Calculated properties

monoclinic Sn2SF2 (C2/m) by r²SCAN+rVV10 → incompressibility 23 GPa
monoclinic In3AlN4 (Cm) by r²SCAN → density-of-states mass of conduction electrons 0.11 mₑ, 300 K effective density of conduction-band states N_C 9e+17 cm⁻³, energy offset of the second conduction band from the first 3.01 eV, effective mass of a hole (m*_h) 0.94 mₑ, DOS effective mass m*_DOS (holes) 1.4 mₑ, valence band effective density of states N_v at 300 K 4e+19 cm⁻³